PET-OMAD-S (machine-learned potential) gives Ca3SnTe4 (I-42m) a formation energy from the elements of -0.98 eV/atom.
PET-OMAD-S (machine-learned potential) predicts that Y2ScAg3 (P4/mmm) has a G_VRH of 28.34 GPa, an E_VRH of 75.29 GPa, a single-crystal elastic constant C11 of 94.74 GPa, a single-crystal elastic constant C12 of 61.65 GPa, a single-crystal elastic constant C13 of 61.02 GPa and a single-crystal elastic constant C33 of 101.5 GPa.
r2SCAN gives SrAgGaGe2 (I-4m2) a ρ × λ parallel to the c axis of 34.97 10⁻¹⁶ Ω m².
HISS predicts that calcium selenogallate (P-42m) (remark: without LO-TO splitting) has a highest phonon wavenumber at q = 0 (without LO–TO splitting) of 292 cm^-1.